Calculated properties

crystal & case & functional & remark & result \\
\hline
aqueous [Cr(C3H4N2)(OH)(H2O)4]²⁺ & octahedral, quartet, ligand bound by 1 ring N, protonated at ring N; ligand, in any protonation state: imidazole & B3LYP-D4/C-PCM with no outer waters & - & O–H bond length of the H with the most positive partial charge 0.973 Å; zero-point energy (ZPE) 494.2 kJ/mol; co-ordination number of the chromium centre 6 \\
H loss from CH$_{3}$CH$_{2}$CH$_{2}$CH* to give CH$_{3}$CH$_{2}$CH$_{2}$C* and H* on the Si-terminated (210) facet of TiSi (axis convention b < c < a) & - & rev-vdW-DF2 & not checked against measurements & reaction energy with each species adsorbed separately 0.39 eV \\